First-principles data

The (111) face of LaNiSb in F4̄3m, cubic (top layer La, then Ni, from the bulk band edges) was studied in DFT-HSE06, where its CBM depth below vacuum equals 2.12 eV.
Within r2SCAN with HSE06 band edges, the N_Se defect in Zn₃GaAlSe₆ in R3, rhombohedral (site 9b at 0.0 0.34 0.13, in the growth that favours it most) (remark: further charges may be stable) is found to have a formation energy at the VBM for charge state 0 of 3.05 eV and a formation energy at the VBM for charge state -1 of 3.56 eV.
The Li_Zn–Hf_In center in InGaZnO₄ in P2/m, monoclinic (an ordered alloy) was studied in PBE0, where its E(+/2+) - E_VBM equals 0.43 eV and its E(0/+) - E_VBM equals 0.61 eV.
Within DD-RSH-CAM, the V_Te defect in Pr₂O₂Te in I4/mmm, tetragonal (remark: further charges may be stable; 4f levels left out) is found to have an E(+/2+) - E_VBM of 2.18 eV, an E_CBM - E(+/2+) of 0.49 eV, an E(0/+) - E_VBM of 2.46 eV and an E_CBM - E(0/+) of 0.21 eV.